Calculated properties

Task: estimate the WC result for Ag6O2ClBr (Cmmm).
Answer: lowest optical-branch frequency at the BZ center (negative for an imaginary mode) -54.49 cm^-1